DFT results

[SCAN+rVV10] Tl2CdGeS4 (I-42m): V/N = 24.5 Å³ per atom